Computed values

LaYGa2O6 in R3 | r²SCAN | high-frequency dielectric constant ε∞: 4.41 | lowest Γ-point optical vibrational wavenumber: 118 cm^-1 | maximum zone-center phonon frequency with LO-TO splitting: 712 cm^-1 | average frequency ω_avg of the polar lattice vibrations: 187 cm^-1
KCuAl2Te4 in C2/c | r²SCAN | density: 4.02 g/cm^3 | cohesive energy (E_coh): 3.24 eV atom⁻¹
GaGeSiP in R3m | r²SCAN | computed bandgap energy: 0.91 eV
orthorhombic ZnGeN2 in Pna2_1 | Boltzmann equation in r2SCAN | r2SCAN BTE coherent share of κ_lat at room temperature: 0.33 % | κL,max/κL,min at room temperature (r2SCAN, BTE): 1.07 | lowest directional κL at room temperature (r2SCAN, phonon BTE): 60.82 W m⁻¹ K⁻¹ | average relative linewidth ⟨Γ/ω⟩ at room temperature from the r2SCAN phonon Boltzmann equation: 0.72 % | average κL at room temperature (BTE, r2SCAN): 62.98 W m⁻¹ K⁻¹ | r²SCAN κl,avg at room temperature and grain size d = 20 nm: 6.8 W m⁻¹ K⁻¹
Tl2CaTe2 in R-3m | r2SCAN+rVV10 | ΔEf: -0.94 eV atom⁻¹
Ca3LaO4 in I4132 | r²SCAN | magnetization M: 0.00 μB/atom
Sn2O3 in R-3 | HSE | computed bandgap energy: 3.21 eV
TaVWRe in F-43m, spin-orbit: if heavy | the bands' velocities (r2SCAN, with PBEsol's spin-orbit correction) | unscreened plasma frequency (r2SCAN, spin-orbit corrected where applicable): 6.22 eV